Computed values

With r²SCAN, we obtain for a Zn atom (with a share of the trapped electrons; neighbours O at 2.01, 2.02 and 2.03 Å; nearest metal Zn at 2.56 Å; 1.86 Å from the defect) at an O vacancy holding one H (charge -1; as H on metal; the missing O was bonded to 1 In and 2 Zn; nearest metals In at 1.7 Å, Zn at 1.8 Å, Zn at 1.9 Å, Zn at 2.5 Å and Zn at 3.2 Å) in a-InGaZnO4 (low density, 5.24 g/cc) (remark: such values missed their lab check; a learned potential made the glass; metals trap two of the electrons, and in HSE06 such forms are almost never as stable as charge +1) a ⁶⁷Zn quadrupolar coupling constant C_Q of -10.7 MHz and an EFG asymmetry parameter η of 0.80.